{"formula": "hexagonal BaSrAs2", "sg": "No. 189", "case": "(10-11) surface", "xc": "r²SCAN", "surface energy σ [J/m²]": 0.66}
{"formula": "trigonal Li24MgZn7P4", "sg": "No. 156", "case": "(02-21) surface", "xc": "r²SCAN", "surface energy σ [J/m²]": 0.61}
{"formula": "tetragonal BaSr3Ga2Nb2O12", "sg": "No. 129", "case": "(001) surface", "xc": "r²SCAN", "surface energy σ [J/m²]": 1.15}
{"formula": "monoclinic Te4S5", "sg": "No. 5", "case": "(20-3) surface", "xc": "r2SCAN+rVV10", "surface energy σ [J/m²]": 0.28}